First-principles data

crystal, space group, system, method, result
orthorhombic lanthanum tantalate, -, "(001) biaxial strain, ε = +1.5%", DFT-LDA, first-shell La bond distance (max.) 2.959 angstrom
Ba2LaCu3O7, Pmmm, -1% biaxial strain in the (001) plane, DFT (r2SCAN), first-shell La bond distance (max.) 2.506 angstrom; out-of-plane strain normal to (001) 0.834 %
LaY5O9, Cm, +1.6% biaxial strain in the (001) plane, DFT (PBE), first-shell La bond distance (max.) 2.855 angstrom; out-of-plane strain normal to (001) -0.979 %
Ba2LaNbO6, C2/m, -1% biaxial strain in the (100) plane, DFT (PBEsol), first-shell La bond distance (max.) 2.394 angstrom; out-of-plane strain normal to (100) 0.732 %
La4Y2O9, C2/m, +2% biaxial strain in the (001) plane, DFT (PBE), first-shell La bond distance (max.) 2.766 angstrom; out-of-plane strain normal to (001) -2.728 %